Calculated properties

According to BEEF-vdW, orthorhombic Mg<sub>3</sub>LaY<sub>2</sub>Ag<sub>3</sub> (space group Amm2) has an atomic volume of 25.0 Å3/atom.
At the optB88-vdW level, rhombohedral Sn<sub>2</sub>HfSiO<sub>6</sub> (space group R3) shows a calculated E<sub>g</sub> (direct) of 3.200 eV.
At the r²SCAN level, the (11-20) surface plane of rhombohedral CsCO<sub>3</sub> (space group R-3c) (11.9 Å slab) shows an average nearest-neighbour interatomic distance of 1.620 Å, a film thickness t from the outermost nuclear positions of 10.56 Å and a separation of the closest pair of atoms of 1.259 Å.
According to HSE, the (11-20) surface plane of rhombohedral RbCrSe<sub>2</sub> (space group R3m) (5.7 Å slab) (remark: doubtful: the cell's symmetry or starting geometry may have kept it from a lower structure) has a maximum atom-resolved spin moment of 3.329 μ_B.
At the GGA-PBEsol level, sodium at the calcium position (next to 4 Au and 3 Pt) in orthorhombic Ca<sub>2</sub>PtAu (space group Amm2) (1-in-12 replacement) shows a substitution energy E<sub>sub</sub> of 1.38 eV.
At the GGA-PBEsol level, the (0 0 1) surface plane of tetragonal LaIr<sub>4</sub>Ge<sub>6</sub> (space group I-42m) (8.9 Å slab) shows a surface energy per unit area of 1.27 J/m².
According to SOGGA, a neutral Ru-on-Si antisite in Sc3Ru4Si (space group P4/mmm) (32-atom cell, from the pure elements) (remark: doubtful: it includes the strain energy of another functional's geometry) has a defect formation energy of 2.54 eV.
According to HSE, orthorhombic BaAu<sub>2</sub>GeTe<sub>4</sub> (space group I222) (remark: doubtful) has a calculated widest band gap in the vicinity of the Fermi level of 0.412 eV.